Calculated properties

## intermetallic WCo2Al in Fm-3m, cubic
PBEsol+SOC results
net magnetic moment μ: 0.45 μB per atom